Calculated properties

Task: estimate the r²SCAN result for YMg2CBi (P4/mmm, no. 123).
Answer: mean Y Bader volume 15.4 Å^3, mean Mg Bader volume 6.7 Å^3, mean C Bader volume 25.9 Å^3 and mean Bi Bader volume 46.2 Å^3

Task: estimate the r2SCAN+rVV10 result for Pt2Te3Se (C2/m, no. 12).
Answer: mean Pt Bader volume 20.4 Å^3, mean Te Bader volume 26.4 Å^3 and mean Se Bader volume 23.5 Å^3

Q: What does r2SCAN+U give for Sr3CaMnTi3O12 (Pma2, no. 28)?
A: The mean Sr Bader volume is 15.0 Å^3, the mean Ca Bader volume is 11.9 Å^3, the mean Mn Bader volume is 6.6 Å^3, the mean Ti Bader volume is 6.6 Å^3 and the mean O Bader volume is 12.3 Å^3.

Task: estimate the r²SCAN result for Zn3Ga2Cr12Se24 (I-4m2, no. 119).
Answer: mean Zn Bader volume 15.0 Å^3, mean Ga Bader volume 15.3 Å^3, mean Cr Bader volume 10.7 Å^3 and mean Se Bader volume 28.0 Å^3

Q: What does r2SCAN+rVV10 give for Hg2NpO4 (P-1)?
A: The mean Hg Bader volume is 22.3 Å^3, the mean Np Bader volume is 14.8 Å^3 and the mean O Bader volume is 14.0 Å^3.

Q: What does r2SCAN+rVV10 give for C16H12BrNO (P-1, no. 2)?
A: The mean C Bader volume is 10.1 Å^3, the mean H Bader volume is 6.3 Å^3, the mean O Bader volume is 17.3 Å^3, the mean N Bader volume is 12.6 Å^3 and the mean Br Bader volume is 37.8 Å^3.

Q: What does r²SCAN give for MgZnMn4S8 (C2/m, no. 12)?
A: The mean Mg Bader volume is 5.5 Å^3, the mean Zn Bader volume is 11.1 Å^3, the mean Mn Bader volume is 10.2 Å^3 and the mean S Bader volume is 25.3 Å^3.

Q: What does r²SCAN give for ScIn3F6 (I4/m, no. 87)?
A: The mean Sc Bader volume is 8.1 Å^3, the mean In Bader volume is 27.8 Å^3 and the mean F Bader volume is 15.5 Å^3.